Computed values

DFT (PBEsol) predicts that ZnPdY2 (space group Fm-3m) has a theoretical density of 6.82 g/cm³ and a density of states at the Fermi level of 0.53 per eV per atom.